formula  symmetry  functional  remark  Pugh's ratio B/G  longitudinal sound velocity vL [km/s]  shear wave velocity [km/s]  vm [km/s]  Debye characteristic temperature [K]  glass limit of κ_lat [W/(m·K)]
TaNbO5  Pnma  r2SCAN  -  2.68  5.90  2.95  3.31  376  0.96
La2Ag3Zn4Ga  P-4m2  r2SCAN  metallic, and in good metals electrons carry most of the heat  6.70  3.50  1.24  1.40  152  0.44
CuAl2Cl8  P21/c  r2SCAN+rVV10  -  1.84  2.87  1.61  1.79  182  0.39
Al2IrO6  P4_2/mnm  r2SCAN  -  1.89  7.90  4.40  4.90  689  2.1
Ca7MgZn2  I4/mmm  r2SCAN  metallic, and in good metals electrons carry most of the heat  2.13  4.24  2.28  2.54  233  0.46
C11H13ClN2O  P-1  r2SCAN+rVV10  -  3.80  3.73  1.65  1.86  263  0.88
MgFeO3  R-3  r2SCAN+U  -  1.92  8.11  4.50  5.01  693  2.1
Sn3SbAs2  Fmm2  r2SCAN+rVV10  metallic, and in good metals electrons carry most of the heat  1.91  3.79  2.11  2.35  235  0.50